Crystal, Space group, Case, Functional, Remark, Formation enthalpy [eV atom⁻¹]
BeSc₂SiN₄, No. 121, -, PET-OMat-S (machine-learned potential), -, -1.24
Co₃Ni₅, No. 25, -, PBEsol, -, 0.00
Pb2Pt2SSe3, P4mm, -, r2SCAN, -, -0.33
Al₈N₄AsP₃, No. 8, -, OFR2, -, -0.81
Sc₄IrCu₃, No. 139, ordered I4/mmm structure with 50% unlike-atom pairs, HSE06, doubtful: it includes the strain energy of another functional's geometry, -0.53
Rh₃Co₁₃, No. 35, -, PBEsol, -, 0.03
Zr₂TaTe₆, No. 12, -, PET-OMat-S (machine-learned potential), doubtful: it includes the strain energy of another functional's geometry, -0.70
NaSO₄, No. 2, -, r2SCAN+rVV10, doubtful: it includes the strain energy of another functional's geometry, -1.63
WSeTe, No. 12, ordered C2/m structure with 65% unlike-atom pairs, r2SCAN+D3(BJ), -, -0.33
Tl₂YBiS₄, No. 2, -, PBEsol, -, -0.81
ZrTiS4, C2/m, -, r2SCAN+D3(BJ), -, -1.70
Ga2TeSe, P63mc, -, PET-OMat-S+D3(BJ) (machine-learned potential), -, -0.41
Ti₂AlC, No. 160, -, HSE06, doubtful: it includes the strain energy of another functional's geometry, -0.82
MnAu3, Pm-3m, -, PBEsol, not the ground state, 0.02
Sc₃InGaN₅, No. 44, -, HSE06, -, -1.20
TiMn4Mo5, P4/mmm, -, r2SCAN, doubtful, 0.16